Computed values

PbSi2O6 (P-31m, no. 162); HSEsol; formation energy -2.25 eV/atom
LaRh2Pb2 (P4/nmm, no. 129); DFT (r2SCAN); formation energy -0.49 eV/atom
TlAlSBr2 (P2_1, no. 4); hybrid DFT (HSE06); calculated band gap 3.83 eV
Mn2ScMoO6 (P1, no. 1); DFT (r2SCAN); formation energy -2.44 eV/atom
Li5SbO4 (P21/m); a learned potential, on a structure that the potential relaxed and DFT didn't; volume by a learned potential, on a structure that it relaxed and DFT didn't 11.92 Å³ per atom; formation energy by a learned potential, on a structure that it relaxed and DFT didn't -1.955 eV per atom; energy above rivals by a learned potential, on a structure that it relaxed and DFT didn't 85 meV per atom
K2ZnMnF6 (P4/mmm, no. 123); r²SCAN+U; calculated least direct gap 3.58 eV
CsMnO2 (Pnma, no. 62); hybrid DFT (HSE06); largest atomic moment 3.36 μB; magnetisation 0.61 T
Np2O2Te (I4/mmm, no. 139); DFT-PBE; density 10.74 g/cm³; energy above competing phases -67 meV/atom; cohesive energy 6.03 eV/atom; states at Fermi level 2.01 per eV per atom
Fe12CuN4 (Im-3, no. 204); DFT (r2SCAN); density 7.12 g/cm³; energy above competing phases 93 meV/atom; cohesive energy 4.64 eV/atom; states at Fermi level 0.38 per eV per atom
Pa2CoP2 (P6_3/mmc, no. 194); DFT (r2SCAN); formation energy -1.25 eV/atom
MnFeO4 (Pmn21); r²SCAN+U; net magnetic moment 0.00 μB/atom
CsTaSe3 (P6_3mc, no. 186); DFT (r2SCAN); net magnetic moment 0.00 μB/atom
BaCu2Ge2 (P4/nmm, no. 129); DFT (r2SCAN); net magnetic moment 0.00 μB/atom
NaCuMnSe2 (P6_3mc, no. 186); DFT (r2SCAN); volume 21.1 Å³/atom
ZrBr (P-6m2, no. 187); r²SCAN+rVV10; formation energy -1.12 eV/atom
LiNi2N (P4/mbm, no. 127); DFT (r2SCAN); calculated band gap 0.00 eV